Calculations on Nb4RuRhAl6 in P-3m1 with DFT (LDA) yield a ΔH_mix relative to Nb2RhAl3 (P63/mmc) and Nb2RuAl3 (P63/mmc) of -3.775 meV atom⁻¹.